DFT results

## Ti2CuCo3 in P3m1, at 4.5 GPa
PBEsol+DMFT results
maximum dynamically screened moment of a d shell in the paramagnetic state: 0.660 μ_B
maximum short-time (τ = 0) d-shell moment: 1.667 μ_B
effective mass enhancement: 1.794

## NiCoPt in P3m1
PBEsol+DMFT results
maximum dynamically screened moment of a d shell in the paramagnetic state: 1.475 μ_B
maximum short-time (τ = 0) d-shell moment: 1.855 μ_B
effective mass enhancement: 3.033

## Co3MoSi5 in P3m1
PBEsol+DMFT results
maximum dynamically screened moment of a d shell in the paramagnetic state: 0.019 μ_B
maximum short-time (τ = 0) d-shell moment: 1.746 μ_B
effective mass enhancement: 1.122

## Ni2Co3Ba in P6/mmm
PBEsol+DMFT results
maximum dynamically screened moment of a d shell in the paramagnetic state: 1.155 μ_B
maximum short-time (τ = 0) d-shell moment: 1.668 μ_B
effective mass enhancement: 3.310